Crystal; Symmetry; System; Method; Bulk modulus B [GPa]
cubic MgNiGe (magnesium nickel germanide); F-43m; -; DFT (r2SCAN); 99
RbNi4Si2; R-3m; no spin; DFT (r2SCAN); 79
BiAl(BO3)2; R-3; -; DFT (r2SCAN); 172
rhombohedral W2MoN2 (tungsten molybdenum nitride); R-3m; -; DFT (r2SCAN); 369
tetragonal CsNaSe (cesium sodium selenide); P4/nmm; -; DFT (PBE); 17
tetragonal PaAs2 (protactinium arsenide); P4/nmm; -; DFT (r2SCAN); 116
cubic intermetallic SmRu3; Pm-3m; -; DFT (PBE); 167
hexagonal Sc2CdC (scandium cadmium carbide); P6_3/mmc; -; DFT (r2SCAN); 78